Computed values

| formula | symmetry | method | remark | result |
|---|---|---|---|---|
| ZnCdS2 | Cm | PBE+D3(BJ) | doubtful: it includes the strain energy of another functional's geometry | formation enthalpy -0.79 eV atom⁻¹ |
| monoclinic Ta3Nb3C5N | Pm, #6 | r²SCAN | - | calculated band gap 0.00 eV |